Simulation summary

At the r²SCAN+D4 level, Sc2Br3 (#12) (non-spin-polarized) shows a formation energy of -1.63 eV per atom.

At the r²SCAN+rVV10 level, BeGaSiP3 (P1) shows a formation energy of -0.46 eV per atom.

At the r2SCAN meta-GGA level, Cr5Po2Te6 (#164) shows a formation energy of -0.38 eV per atom.

At the r²SCAN+U+rVV10 level, Fe2O(SO4)2·8H2O (#2) shows a formation energy of -1.26 eV per atom.

According to r²SCAN+U, YCrO4 (I41/amd) has a formation energy of -2.79 eV per atom.

At the r2SCAN meta-GGA level, HfFeNi4 (#216) shows a formation energy of -0.28 eV per atom.

At the r²SCAN+U level, neltnerite (CaMn6SiO12) shows a formation energy of -2.38 eV per atom.

According to r²SCAN+U, ScCrF6 (#225) has a formation energy of -3.65 eV per atom.

According to r²SCAN+rVV10, CuGaGeP3 (#20) has a formation energy of -0.22 eV per atom.

According to r²SCAN+rVV10, MgZr2SnO6 (#11) has a formation energy of -3.13 eV per atom.

At the r2SCAN meta-GGA level, La2YCuO5 (#11) shows a formation energy of -3.17 eV per atom.

At the r²SCAN+rVV10 level, TeSeO6 (#148) shows a formation energy of -0.64 eV per atom.